Simulation summary

Hf6AlSiC4 (space group #187) by MACE-MPA-0 (machine-learned potential) → elastic constant C44 124.3 GPa
GaH2F (space group #123) by PET-MAD-S 1.6 (machine-learned potential) → elastic constant C44 29.25 GPa, Poisson's ratio (Hill average) 0.229, longitudinal speed of sound in a polycrystal 6.454 km/s, transverse speed of sound in a polycrystal 3.826 km/s, elastic Debye temperature 562.3 K
Cu (space group Fm-3m) by DFT-PBEsol → elastic constant C44 94.07 GPa [observed: C44 75.1 GPa (fcc, single crystal, 298 K)]
ZrSiC2 (space group #186) by PET-MAD-S 1.6 (machine-learned potential) → elastic constant C44 56.18 GPa